First-principles data

Compound	Symmetry	System	Functional	Result
4H-zinc sulfide	-	N-for-S substitution (site 1 of 2), site fraction 1/16	PBEsol	lattice constant a 3.735 Å; lattice constant c 12.29 Å; mean distance from the doped site to its 4 nearest neighbours 1.957 Å; change in volume per atom -3.035 %
hexagonal lithium phosphide	-	S-for-P substitution, site fraction 1/6	PBE	lattice constant a 4.211 Å; lattice constant c 7.554 Å; mean distance from the doped site to its 11 nearest neighbours 2.679 Å; change in volume per atom -0.633 %
Sc₂Se₂Te	No. 166	-	rVV10	lattice constant a 4.014 Å; lattice constant c 28.94 Å; density 4.633 g/cm³; mean distance to the nearest neighbour 2.726 Å; mean spacing of the layers 9.646 Å
NbVN2	P-6m2	-	PBEsol	lattice constant a 2.865 Å; lattice constant c 5.304 Å; density 7.567 g/cm³; mean distance to the nearest neighbour 2.097 Å; shortest distance between two atoms 2.074 Å